DFT results

We ran HSE06 on CdScAu in #189 and found that its calculated E_g is 0.00 eV.
When Ag2InGaO4 in #164 is calculated with TASK, the electron band mass is 0.35 mₑ.
We ran rev-vdW-DF2 on Rh2ZnAuBi8 in #139 and found that its calculated E_g is 0.00 eV.
When Ca4PtAg in #15 (+1.6% biaxial strain in the (001) plane) is calculated with r²SCAN, the a-axis length is 9.579 Å, the unit cell dimension b is 13.88 Å, the unit-cell parameter c is 6.713 Å, the ρ is 4.181 g/cm^3, the mean NN distance is 2.997 Å and the shortest bond length from Pt to its first coordination sphere is 2.931 Å.
We ran PBEsol on In2SnSe in #38 and found that its average volume per atom is 32.6 Å³ per atom.
When Fr2KScCl6 in #225 is calculated with PBEsol (remark: without LO-TO splitting), the maximum zone-center phonon frequency (no LO-TO splitting) is 300 cm^-1.
We ran r2SCAN+D3(BJ)-ATM on potassium niobate (KNbO3) in #221 (-1% uniaxial strain along [001]) and found that its E_strain is 1.669 meV per atom and its stress along the uniaxial loading direction (positive for tension) is -4.274 GPa.
When HfNb2WC4 in #160 is calculated with PET-OMAD-S (machine-learned potential), the lowest zone-centre optic mode frequency (negative when imaginary) is 79.71 cm^-1.
We ran PBEsol on ZnInSiN3 in #9 (on the lattice of ZnInGeN3) and found that its electron band mass is 0.19 mₑ.
When Mn2Pd8Ga in #12 is calculated with PET-OMat-S (machine-learned potential) (remark: not the ground state), the bulk modulus B_0 is 140 GPa.
When Cr6SnP in Pm-3 is calculated with AM05 (remark: doubtful: it includes the strain energy of another functional's geometry), the formation enthalpy is -0.04 eV per atom.
We ran MACE-MPA-0 (machine-learned potential) on HfRu4Zn2Ge in #123 and found that its formation enthalpy is -0.29 eV per atom.
We ran SCAN on AgGe in #191 and found that its calculated E_g is 0.00 eV.
When Ga5AlP3As3 in #156 is calculated with SCAN, the calculated minimum vertical band gap is 1.283 eV.
When Pb2HgTe2Cl2 in #12 is calculated with LDA, the formation enthalpy is -0.66 eV per atom.
We ran MACE-MPA-0 (machine-learned potential) on MgZnPI in #25 and found that its Voigt–Reuss–Hill shear modulus is 12.24 GPa, its polycrystalline Young's modulus (Hill) is 32.54 GPa, its Voigt-Reuss-Hill Poisson ratio ν_VRH is 0.329, its longitudinal sound speed in the polycrystalline material is 3.660 km s⁻¹, its v_t (polycrystal) is 1.848 km s⁻¹ and its θ_D^el is 201.5 K.
We ran LDA on rock-salt zinc sulfide (started as R-3m) and found that its density of states N(E) averaged over approximately E_F ± 0.2 eV is 0.255 states/eV per atom, its mean Fermi speed is 3.924 10⁵ m/s and its E − E_WZ is 276.8 meV per atom.
When MoPt3Se5Te3 in #156 is calculated with r2SCAN+rVV10, the ρ is 8.728 g/cm^3, the mean NN distance is 2.593 Å, the a-axis length is 3.741 Å, the unit-cell parameter c is 22.90 Å and the mean bond length between the Mo site and its 6 nearest neighbours is 2.762 Å.
We ran PBEsol on Ta2Mn3Al in #65 (-2.4% biaxial strain in the (001) plane) (remark: doubtful) and found that its E_strain is 20.59 meV per atom.
We ran HSE06 on AlBNP in #12 (on the lattice of GaBNP) and found that its calculated minimum vertical band gap is 2.817 eV and its hole eff. mass (directional harmonic avg.) is 0.545 mₑ.
We ran PET-OMat-S (machine-learned potential) on NiRhPdGa in F-43m (+1% biaxial strain in the (001) plane) and found that its E_strain is 0.543 meV per atom and its average of the two in-plane principal stresses (tension taken as positive) is 0.715 GPa.
When Mn5Fe2Pt3 in P4/mmm is calculated with PBEsol, the calculated E_g is 0.00 eV.
When Cd4ZnSeTe4 in R3m is calculated with SevenNet-l3i5 (machine-learned potential), the single-crystal elastic constant C44 is 11.50 GPa, the Voigt-Reuss-Hill Poisson ratio ν_VRH is 0.338, the longitudinal sound speed in the polycrystalline material is 3.160 km s⁻¹, the v_t (polycrystal) is 1.565 km s⁻¹ and the θ_D^el is 161.9 K.
We ran SevenNet-l3i5 (machine-learned potential) on Sr2RhCdN in #123 and found that its average volume per atom is 23.7 Å³ per atom.
We ran PBEsol on Cu10AlPt in #189 (on the lattice of Cu10AlIn) and found that its density of states N(E) averaged over approximately E_F ± 0.4 eV is 0.370 states/eV per atom.
When Nb3TiC2Ge2 in #156 is calculated with PET-MAD-S 1.6 (machine-learned potential), the single-crystal elastic constant C44 is 146.9 GPa, the Voigt-Reuss-Hill Poisson ratio ν_VRH is 0.291, the longitudinal sound speed in the polycrystalline material is 6.175 km s⁻¹, the v_t (polycrystal) is 3.354 km s⁻¹ and the θ_D^el is 462.4 K.
We ran LDA on C2H6N10S2 in #2 and found that its calculated minimum vertical band gap is 2.321 eV.
When Al5As4Sb in #166 is calculated with MS-B86bl (remark: doubtful: it includes the strain energy of another functional's geometry), the formation enthalpy is -0.19 eV per atom.
When Rb3TaTe4 in #217 is calculated with r²SCAN, the average volume per atom is 43.7 Å³ per atom.
We ran vdW-DF on Ti2Si2O7 in #12 and found that its net spin moment is 0.18 μB/atom.
When Ag3Cl5 in C2/m (+1% uniaxial strain along [010]) is calculated with vdW-DF2, the average volume per atom is 26.8 Å³ per atom.
We ran r²SCAN on La3MnSb5 in P63/mcm and found that its net spin moment is 0.43 μB/atom.